formula  theory  remark  electron barrier height [eV]  hole barrier height [eV]
scandium tantalate (010) covered by δ-NbN(100)  r2SCAN+rVV10 with HSE06 band edges  this method failed a lab check: a barrier's change between two metals on one substrate  0.824  4.97